When ReSe4W (P-6m2) is calculated with DFT-PBEsol, the electronic density of states near the Fermi level (within about 0.2 eV) is 0.616 states/eV per atom and the maximum site-projected spin moment is 0.000 Bohr magnetons. We ran DFT-r2SCAN on a freestanding sheet of NbTe4W and found that its electronic density of states near the Fermi level (within about 0.2 eV) is 0.329 states/eV per atom. When Co3Ru3TaW (P4mm) (+1.5% biaxial strain in the (001) plane, other dimensions held) is calculated with DFT-r2SCAN, the electronic density of states near the Fermi level (within about 0.2 eV) is 0.824 states/eV per atom, the strain energy per atom is 11.23 meV atom⁻¹ and the mean in-plane stress (negative in compression) is 9.077 GPa. We ran SCAN on CuInAl (F-43m) and found that its electronic density of states near the Fermi level (within about 0.2 eV) is 0.272 states/eV per atom and its mean Fermi velocity ⟨vF⟩ is 12.60 10⁵ m/s.